According to r2SCAN+rVV10, the reaction HfCp(OMe)3 → Hf(C5H5)(OMe)2* + OMe* (HfCp(OMe)3 = (cyclopentadienyl)trimethoxohafnium) on bare TiN(100) slab (in-plane cell area 1.16 nm²) (remark: crowded by its periodic images) has a dTS(Hf–O) of the bond cleaved in the reaction of 3.32 angstrom, a lower limit on the imaginary-mode wavenumber at the TS of 138 cm^-1 and a ZPE(TS) − ZPE(separated reactants) of 0.03 eV.
According to r2SCAN+rVV10, the reaction Hf(OiPr)4 → Hf(OiPr)3* + OiPr* (Hf(OiPr)4 = tetraisopropoxohafnium) on amorphous TiO₂ with 4.1 OH/nm² (in-plane cell area 1.46 nm²) (remark: one patch of a glass that a learned potential made) has a dTS(Hf–O) of the bond formed in the reaction of 2.17 angstrom, a dTS(O–Ti) of the bond formed in the reaction of 1.80 angstrom, a dTS(Hf–O) of the bond cleaved in the reaction of 2.91 angstrom and a lower limit on the imaginary-mode wavenumber at the TS of 29 cm^-1.
According to r2SCAN+rVV10, the reaction HfCl4 → HfCl3* + Cl* on amorphous Ta₂O₅ with 4.7 OH/nm² (in-plane cell area 1.27 nm²) (remark: an unconfirmed saddle; one patch of a glass that a learned potential made; the slab has a lower form) has a dTS(Hf–O) of the bond formed in the reaction of 2.19 angstrom, a dTS(Cl–Ta) of the bond formed in the reaction of 2.62 angstrom, a dTS(Hf–Cl) of the bond cleaved in the reaction of 2.95 angstrom and a lower limit on the imaginary-mode wavenumber at the TS of 66 cm^-1.
At the r2SCAN+rVV10 level, the reaction Hf(NEtMe)4 → Hf(NEtMe)3* + NEtMe* (Hf(NEtMe)4 = tetrakis(ethylmethylamido)hafnium) on pristine amorphous HfO₂ (in-plane cell area 1.19 nm²) (remark: crowded by its periodic images; one patch of a glass that a learned potential made) shows a dTS(Hf–O) of the bond formed in the reaction of 2.03 angstrom, a dTS(N–Hf) of the bond formed in the reaction of 2.20 angstrom, a dTS(Hf–N) of the bond cleaved in the reaction of 2.92 angstrom, a lower limit on the imaginary-mode wavenumber at the TS of 63 cm^-1 and a ZPE(TS) − ZPE(separated reactants) of 0.11 eV.
At the r2SCAN+rVV10 level, the reaction HfCl4 → HfCl3* + Cl* (dissociative adsorption) on bare Al₂O₃(0001) (α phase) (in-plane supercell area 1.37 nm²) shows a d(Hf–O) at the TS (bond formed) of 2.02 angstrom, a d(Cl–Al) at the TS (bond formed) of 2.11 angstrom, a d(Hf–Cl) at the TS (bond cleaved) of 3.37 angstrom and a lower bound on ν‡ (imaginary mode, absolute value) of 69 cm^-1.